Calculations on orthorhombic La2RaH8 in Immm, No. 71 with DFT-r2SCAN yield an electron effective mass of 1.20 mₑ.
With DFT-r2SCAN, we obtain for Mo2SiP in Imm2 a worst-axis ρ0λ of 20.0 ×10⁻¹⁶ Ω m².
Calculations on tetragonal SnAu6Mn in P4/mmm, No. 123 with DFT-r2SCAN yield an E_f of -0.1 eV/atom.
Calculations on orthorhombic Rh2Sc7Te2 in Imm2, No. 44 with DFT-r2SCAN yield an occupation n_5p per Te atom of 4.6 and a band center ε_5p − EF of occupied Te states of -4.24 eV.